* S replacing one Pd atom in isolated 1L pentagonal PdS2: rev-vdW-DF2 most stable charge with Fermi level in mid gap 0.00 e
* gas-phase dissociative ionization e⁻ + PbMe2 → PbMe⁺ + CH3 + 2 e⁻: PBE0-D3(BJ)//ωB97X-D3(BJ) (remark: not checked against measurements) thermochemical threshold energy at 0 K 8.60 eV
* reaction SiO* → O* + Si* on Si-terminated NiSi2(111): harmonic transition-state theory on optB88-vdW//rev-vdW-DF2 (remark: the same calculation in rev-vdW-DF2 missed its lab check on barriers) log10 of the forward rate constant in s⁻¹ (200 °C) -2.9, log10 of the forward rate constant in s⁻¹ (300 °C) -0.1, log10 of the forward rate constant in s⁻¹ (400 °C) 1.9, log10 of the backward rate constant in s⁻¹ (300 °C, per site at unit coverages) 7.8, log10 of the reaction probability per collision from the gas (300 °C) 0.0
* solid Co(C8H8)(C5H5) (C8H8 has SMILES C1=CC=CC=CC=C1), molecular crystal, space group P21/c, 4 formula units per primitive cell: PBE0-D4//rev-vdW-DF2 (remark: the same calculation in rev-vdW-DF2 missed its lab check on differences between like compounds) static sublimation energy (no vibrations) 88.4 kJ/mol, sublimation enthalpy at 298 K (estimated as the static energy minus 2RT) 83.5 kJ/mol, D4 dispersion part of the static sublimation energy 95.1 kJ/mol
* the first intermediate in the aqueous cleavage of the Si-F bond of SiH3-F by water, 3 further explicit waters, in pure water, associative path; at this point: adduct: ωB97M-V/SMD//B3LYP-D4 Si-F Wiberg bond order (bond to the leaving group) 0.53, intrinsic atomic orbital charge on the central Si 1.07 e, intrinsic atomic orbital charge on the leaving F -0.64 e, Si-O Wiberg bond order (new bond) 0.19
* amorphous In-Ga-Zn-O (In:Ga:Zn = 2:1:2), O atom (bonded to 2 In and 2 Zn; 3.51 Å from the defect) at an O vacancy holding one H (charge +1; as H on metal; the missing O was bonded to 2 In and 2 Zn; nearest metals Zn at 1.8 Å, Zn at 1.9 Å, In at 2.2 Å, In at 2.6 Å and Ga at 3.4 Å): r²SCAN (remark: not checked against measurements; a learned potential made the glass; without the cell's charged background, about 0.2 eV higher per unit of positive charge; with the core hole its sign may differ) initial-state O 1s binding-energy shift (relative to its element's mean in the defect-free film) 0.05 eV, initial-state O 1s binding-energy shift (relative to the same atom without the defect) -0.10 eV
* gas-phase protolysis Ir(Me-amd)(CO)2 + N2H4 → Ir(NH2NH)(CO)2 + HMe-amd, HMe-amd: N,N'-dimethylacetamidine, Me-amd: N,N'-dimethylacetamidinate: ωB97X-D3(BJ) reaction entropy at 298 K and 1 bar 8.1 J/(mol K), zero-point contribution to the reaction enthalpy 3.3 kJ/mol
* an extra Ru atom in amorphous GeSe2, charge +3, Fermi level at mid-gap, mean over cells' lowest sites: HSE06 on r2SCAN geometries (remark: not checked against measurements; a learned potential made the glass; the guest binds to a flaw of the glass in some cells; charge or spin leaves the guest in some cells) solution energy (against a free Ru atom) -3.39 eV
* CH3CH(CH3)OH on Si-terminated C54-TiSi2(111): rev-vdW-DF2 shortest bond from adsorbate O to surface Si 2.13 Å, C-C bond length within the adsorbate 1.51 Å, C-O bond length within the adsorbate 1.48 Å
* bare TiN(100) versus amorphous SiO2 with 4.1 OH per nm², initial uptake of tricarbonyl(1,3-cyclohexadiene)ruthenium after the inhibitor butanethiol (100 Pa; a full layer wherever it stays), precursor at 10 Pa: transition-state theory on rev-vdW-DF2//r2SCAN+rVV10 (no better than guessing on published processes) (remark: this method missed its lab check on sticking probabilities; first steps on ideal surfaces, not a film's selectivity; one patch of a glass that a learned potential made; the limits are for a further step that takes 1 s or no time; the slab has a lower form; this approach missed its lab check on selectivity; uptake on SiO2 may be too low; uptake on TiN(100) is rough) lower limit of log10 of the uptake rate on TiN(100) over that on SiO2 (150 °C) -63.1, lower limit of log10 of the uptake rate on TiN(100) over that on SiO2 (250 °C) -51.1, lower limit of log10 of the uptake rate on TiN(100) over that on SiO2 (350 °C) -42.9, upper limit of log10 of the uptake rate on TiN(100) over that on SiO2 (150 °C) -53.7, upper limit of log10 of the uptake rate on TiN(100) over that on SiO2 (250 °C) -41.7, upper limit of log10 of the uptake rate on TiN(100) over that on SiO2 (350 °C) -35.2
* cyclohexene adsorbed on α-cristobalite SiO2(101) with 4.9 single silanols per nm², coverage 0.61 per nm², intact: r2SCAN+rVV10 shortest nonbonded distance from adsorbate C to surface H 2.12 Å
* gas-phase transition state leading from MoCl5 + SiF(OSiH3)3 to MoCl4F + SiCl(OSiH3)3, doublet path; second reactant: a molecular model of a fluoride; surface modeled: silica: ωB97X-D3(BJ) Mo-Cl distance (breaking bond) 2.42 Å, Mo-Cl Mayer bond order (breaking bond) 0.74, Si-F distance (breaking bond) 1.83 Å, Si-F Mayer bond order (breaking bond) 0.57, Mo-F distance (forming bond) 2.10 Å, Mo-F Mayer bond order (forming bond) 0.33
* post-reaction complex of the ligand exchange MoOF4 + AlH(CH3)2 → MoH(O)F3 + Al(CH3)2F in the gas phase, singlet: PBE0-D3(BJ)//ωB97X-D3(BJ) (remark: not checked against measurements) enthalpy at 298 K relative to the separated reactants -194.1 kJ/mol
* the reaction CHNH2* → NH2* + CH* on Si-terminated TiSi(210) (axes b < c < a): optB88-vdW//rev-vdW-DF2 (remark: not checked against measurements) reaction energy (each species adsorbed separately) -0.18 eV
* clean Ge(001)-2×1, band of the symmetric Si-H stretch of SiH2 bonded to Ge and Si (one mode per cell) at the reacting site after the step Si2H6(g) → Si2H5* + H* (at neighbouring atoms of two dimers in one row (bare Ge and bare Ge)), 2.6 nm² cell: rev-vdW-DF2 (remark: the product may have lower forms) harmonic wavenumber 2110 cm-1
* Na substituting for Pb at the head-to-tail 90° (101) domain wall in tetragonal PbTiO3, charge -1, defect at (0, 0, 0) of the non-polar parent's cell, one defect per 89 Å² of wall: r2SCAN on r2SCAN+rVV10 geometries (remark: not checked against measurements; a lower bound) barrier for the same area of wall without the defect 0.047 eV
* amorphous Si3N4 surface with 4.3 NH2 nm⁻² and 4.3 NH nm⁻², ZrCl4 adsorbed, 1.16 nm² cell: ωB97M-V//r2SCAN+rVV10 (remark: not checked against measurements; one patch of a glass that a learned potential made; the slab has a lower form) molecular adsorption energy (negative if bound) -2.28 eV
* F⁻ + Ir(CO)2 dissociation channel of isolated IrF(CO)2⁻: ωB97M-V//ωB97X-D3(BJ) (remark: not checked against measurements) dissociation energy at 0 K 2.97 eV
* zinc-blende ZnS(110), with one H2S for each top Zn, a third of them split into SH and H, band of the S-H stretch of SH bonded to three Zn (2 modes per cell), 1.2 nm² cell: GGA-PBEsol harmonic wavenumber (intensity-weighted mean) 2426 cm-1
* CHCHCHC/Mo(110): r2SCAN+rVV10//rev-vdW-DF2 (remark: the same calculation in rev-vdW-DF2 missed its lab check) formation energy (against CH4(g) and H2(g)) 2.95 eV
* orthorhombic (oIII, Pca2_1) Hf0.5Zr0.5O2 with 3.12% of its oxygen sites left vacant without charge compensation, stress-free, one quasi-random Hf16Zr16O62 cell: r2SCAN+rVV10 (remark: not checked against measurements) lattice constant a 5.247 Å, lattice constant b 5.041 Å, lattice constant c 5.044 Å
* the reaction H2* → 2 H* on Ir(111) precovered with 1.9 CH2CHCH2 per nm², 1.03 nm² cell: r2SCAN+rVV10//rev-vdW-DF2 (remark: not checked against measurements) reaction energy (each species adsorbed separately) -1.02 eV
* elemental silicon, Cr_i-Al_Si, charge +1, spin 2, about Cs symmetry, nucleus: Si with 3 Si at 2.34 to 2.39 Å, 1 Al at 2.47 Å and 1 Cr at 2.75 Å, 2.75 Å from the atom with the most spin: DD-PBE0 on HSE06 geometries net spin on the atom (in its Voronoi cell) 0.067 electrons
* V_O with NH added, near the amorphous Al2O3/amorphous InGaZnO4 interface, 2.4 Å into the amorphous InGaZnO4 from interface 1: HISS (remark: one site in one model; a metastable level in HSE06; the same calculation in HSE06 missed its lab check) transition level above valence band of amorphous InGaZnO4 (+2/+1) 1.63 eV, transition level above valence band of amorphous InGaZnO4 (+1/0) 1.53 eV